{"compound": "β-Si3N4(0001) with 6.0 NH2 and 6.0 NH per nm²", "system": "reaction Hf-N-H* + AlCl3 → Hf-N-AlCl2* + HCl (next cycle's ligand exchange; following N-H* + HfCl4 → N-HfCl3* + HCl and then N-HfCl3* + NH3 → N-HfCl2(NH2)* + HCl and then N-HfCl2(NH2)* + NH3 → N-HfCl(NH2)2* + HCl and then N-HfCl(NH2)2* + NH3 → N-Hf(NH2)3* + HCl; the grafted Hf is bonded to one N and two NH2 of the surface), 1.50 nm² cell", "method": "r²SCAN+rVV10", "remark": "not checked against measurements", "precursor-state adsorption energy before reaction (negative = bound) [eV]": -3.20, "reaction energy from separated reactants to separated products [eV]": -1.50, "energy change from separated reactants to products still adsorbed on the surface [eV]": -1.98, "desorption energy of the gas-phase product [eV]": 0.48}
{"compound": "F-terminated Si(100)-(2×1), one F per dimer atom", "system": "etch step F2(g) → F (on a further Si) + F (on a further Si and a further Si), with the surface's Si-Si parted (the first reaction of F2 near the Si-Si dimer bond of (*Ge)2(*SiF)SiF; Ge in place of two of the site's Si neighbours), surface unit cell of 1.18 nm²", "method": "RPBE//r²SCAN+rVV10", "remark": "not checked against measurements", "adsorption energy of the unreacted molecule (negative = exothermic) [eV]": 0.19, "energy of reaction, separated reactants to product [eV]": -4.88}